Within LAK on r²SCAN geometries, an O atom (bonded to 1 In and 2 Ga; 2.80 Å from the defect) at an O vacancy holding two H (charge 0; as two H on metals; the missing O was bonded to 1 In, 1 Ga and 1 Zn; nearest metals Ga at 1.7 Å, Zn at 2.1 Å, In at 2.3 Å, Ga at 3.3 Å and Ga at 3.7 Å) in non-crystalline In–Ga–Zn oxide with [In]:[Ga]:[Zn] = 1:4:1 (remark: such values missed their lab check; a learned potential made the glass) is found to have a ¹⁷O quadrupole coupling constant (C_Q) of 4.62 MHz.
the reaction Cu(acac)2(g) + H2(g) → Cu(s) + 2 Hacac(g) (Hacac: acetylacetone (enol), acac: acetylacetonate) was studied in optB88-vdW//rev-vdW-DF2 (remark: this method missed its lab check, putting depositions too far uphill), where its electronic reaction energy ΔE$_r$ equals -1.07 eV, its Δ$_r$G at 200 °C, p$_i$ = 1 bar for every gas equals -1.11 eV, its Δ$_r$G at 300 °C, p$_i$ = 1 bar for every gas equals -1.14 eV and its Δ$_r$G at 400 °C, p$_i$ = 1 bar for every gas equals -1.17 eV.
Within harmonic transition-state theory on r²SCAN+rVV10//rev-vdW-DF2, SiHCl$_3$(ad) → SiHCl$_2$(ad) + Cl(ad) on Ni/Si-terminated NiSi(111) precovered with 7.8 × 10¹⁴ Ni atoms/cm² (1.16 nm² cell) (remark: the same calculation in rev-vdW-DF2 missed its lab check on clean surfaces' barriers; an adsorbed state may be short-lived; only an estimate, as no saddle converged) is found to have a log10(k$_{rev}$/s⁻¹) at 300 °C, per site at unit coverages of 0.1.
Substitutional carbon on the silicon site adjacent to substitutional titanium on the silicon site (C$_\text{Si}$–Ti$_\text{Si}$) in β-trisilicon tetranitride (net spin 1 μB at charge +1 and 0 μB at charge 0, in a metastable form at charge +1) was studied in DD-r²SCAN (remark: from an extrapolated curve; such barriers missed their lab check, and real ones can be far lower), where its classical hole-capture energy barrier from the crossing of the configuration-coordinate curves, initial charge 0 equals 0.01 eV and its hole capture barrier from Marcus theory (initial charge state 0) equals 0.01 eV.
Within DD-PBE0 on HSE06 geometries, substitutional magnesium on the aluminum site (Mg$_\text{Al}$) in theta-aluminium oxide (space group C2/m, No. 12) (charge +1, spin 1, on the Al site with 6 O at a mean 1.93 Å, about Cs symmetry, nucleus: O with 2 Al at 1.73 Å and 1 Mg at 1.94 Å, 2.82 Å from the atom with the most spin) is found to have an a$_{iso}$(¹⁷O) of -4.48 MHz, an electron–nuclear dipolar coupling constant T for ¹⁷O (A∥ = A$_{iso}$ + 2T) of -2.61 MHz, a ¹⁷O NQCC of 3.22 MHz and a site spin magnetisation (Voronoi-cell integration) of 0.039 electrons.
An O atom (in C3MnO3; bonded to C; one of 3 alike) of the adsorbed product of the step O-H* + Mn(MeCp)(CO)3 → O-Mn(CO)3* + MeCpH on silanol-terminated SiO$_2$ (α-cristobalite, (101) face) with 4.9 single ≡Si–OH sites per nm² (coverage 0.61 per nm²) was studied in HSE06 ΔSCF on r²SCAN+rVV10 geometries (remark: not checked against measurements; the product may have lower forms), where its core-level O 1s binding-energy shift (relative to O bonded to C in gaseous Mn(MeCp)(CO)3) equals 0.34 eV.
An In atom (bonded to 5 O at 2.07 to 2.21 Å) in non-crystalline In–Ga–Zn oxide with [In]:[Ga]:[Zn] = 5:1:6 (defect-free, quenched sample 5) was studied in DFT (r2SCAN) (remark: such values missed their lab check, which had only other elements; a learned potential made the glass), where its ¹¹⁵In nuclear quadrupole coupling constant (C_Q) equals -208 MHz and its asymmetry η$_Q$ of the quadrupole coupling tensor equals 0.58.
CH$_3$CH$_2$OH(ads) → CH$_2$CH$_2$OH(ads) + H(ads) on Ru(0001) at a Cl precoverage of 5.9 nm⁻² (1.02 nm² cell) was studied in r²SCAN+rVV10//rev-vdW-DF2 (remark: the same calculation in rev-vdW-DF2 missed its lab check on clean surfaces' barriers; the barrier may be too high, as the path starts above the reactants' lowest state), where its intrinsic activation energy of the surface step, from the adsorbed reactant equals 0.82 eV, its reverse E$_a$ relative to isolated adsorbed products equals 0.64 eV and its change in transition-state energy from the clean surface, with both energies relative to the gas equals 0.12 eV.
Within harmonic transition-state theory on rev-vdW-DF2, Al(CH$_3$CH(CH$_2$)CH$_3$)3(ads) + CuCl(ads) → Al(CH$_3$CH(CH$_2$)CH$_3$)3Cl(ads) + Cu(ads) on η2-CuAl(001) with mixed Al/Cu termination, axes b < c < a (remark: this method missed its lab check on barriers; a pose with a barely broken bond is lower; only an estimate, as no saddle converged) is found to have a base-10 logarithm of the per-site forward rate constant in s⁻¹ at 200 °C and unit coverages of -5.1, a base-10 logarithm of the per-site forward rate constant in s⁻¹ at 300 °C and unit coverages of -2.1 and a base-10 logarithm of the per-site forward rate constant in s⁻¹ at 400 °C and unit coverages of 0.0.
The reaction AlMe3 → AlMe2* + Me* (dissociative adsorption) on Ge(100)-p(2×2) with tilted dimers and no adsorbates (1.28 nm² cell) was studied in r²SCAN+rVV10, where its change in zero-point energy from the separated reactants to the product equals 0.09 eV.
gaseous InH(OMe)2 (name: hydridodimethoxoindium) was studied in binary-encounter-Bethe (BEB) theory on G0W0 levels//ωB97X-D3(BJ) (remark: not checked against measurements), where its total ionisation cross section σ$_{ion}$ for 70 eV electrons equals 14.5 Å², its total ionisation cross section σ$_{ion}$ for 100 eV electrons equals 14.5 Å², its total ionisation cross section σ$_{ion}$ for 200 eV electrons equals 12.1 Å², its total ionisation cross section σ$_{ion}$ for 500 eV electrons equals 7.42 Å² and its total ionisation cross section σ$_{ion}$ for 1000 eV electrons equals 4.59 Å².
Within DFT (r2SCAN), an O atom (bonded to 2 Ga and 1 Zn at 1.85 to 1.96 Å) in amorphous Ga-Zn oxide (Ga:Zn = 1:2) (defect-free, quenched sample 4) (remark: such values missed their lab check; a learned potential made the glass) is found to have a ¹⁷O quadrupole coupling constant (C_Q) of 4.11 MHz and an asymmetry η$_Q$ of the quadrupole coupling tensor of 0.44.
Within DFT (r2SCAN), scandium trialuminide (Al$_3$Sc) (space group Pm$\bar{3}$m, No. 221) (L12 structure, under a constant hydrostatic pressure of 4 GPa, in tension along [111], other stresses relaxed, stress and strain counted from the hydrostatic state) is found to have a spacing of the Al-Al neighbours stretched most by the load at 0% strain in tension of 2.850 Å, a spacing of the Al-Al neighbours stretched most by the load at 1% strain in tension of 2.867 Å, a spacing of the Al-Al neighbours stretched most by the load at 2.5% strain in tension of 2.894 Å, a spacing of the Al-Al neighbours stretched most by the load at 5% strain in tension of 2.939 Å, a spacing of the Al-Al neighbours stretched most by the load at 7.5% strain in tension of 2.985 Å and a spacing of the Al-Al neighbours stretched most by the load at 10% strain in tension of 3.032 Å.
An O atom (neighbours Ga at 1.86 Å (which has 4 O), Ga at 1.91 Å (4 O), Ga at 2.03 Å (4 O); 1.69 Å from the defect) at an O vacancy (charge +2; the missing O was bonded to 3 Ga; nearest metals Ga at 2.2 Å, Ga at 2.3 Å, Ga at 2.3 Å, Ga at 3.4 Å and In at 3.4 Å) in amorphous In-Ga oxide (In:Ga = 1:5) was studied in HSE06 ΔSCF on r²SCAN geometries (remark: not checked against measurements; a learned potential made the glass; without the cell's charged background, about 0.2 eV higher per unit of positive charge), where its XPS chemical shift ΔE$_b$ of the O 1s level relative to its mean in the defect-free film equals 0.83 eV.
Within r²SCAN+rVV10 on rescaled r²SCAN geometries, interstitial Ar in ZrN (space group Fm-3m) (Ar takes a site of N and pushes that atom out, under 1 bar of Ar, if no compound forms) (remark: not checked against measurements; the small cell strains the interstitial, raising its energy) is found to have a log₁₀ c$_{eq}$ (dissolved Ar atoms per host atom, T = 100 °C) of -175.9, a log₁₀ c$_{eq}$ (dissolved Ar atoms per host atom, T = 400 °C) of -100.4 and a log₁₀ c$_{eq}$ (dissolved Ar atoms per host atom, T = 800 °C) of -65.4.
A free-standing (0001) slab, 1.28 nm thick, of tungsten monocarbide (WC) (space group P$\bar{6}$m2, No. 187) (9 atomic layers, both faces W-terminated, with 6.8 N atoms/nm² adsorbed in an ordered layer on the top face) was studied in PBEsol on rescaled r²SCAN geometries, where its N(E$_F$) per atom of the conductor equals 0.298 states/(eV atom).